First-principles data

crystal & symmetry & functional & remark & net moment [μB/atom] \\
\hline
TaNi5 & Cmmm & r²SCAN & - & 0.00 \\
Ba2LaIn4B4N4 & R3m & r²SCAN & the magnetic order is undecided & 0.06 \\
Ru3Al2Si & Cmmm & r²SCAN & - & 0.00 \\
Bi2SF4 & Cmc2_1 & r2SCAN+rVV10 & - & 0.00 \\